DFT results

Ge5S2Se2Te in Cm, neutral Ge monovacancy (next to 1 S, 3 Se and 2 Te), relative to the pure elements, supercell of 30 atoms by r²SCAN (remark: doubtful: it includes the strain energy of another functional's geometry) => defect formation energy -0.04 eV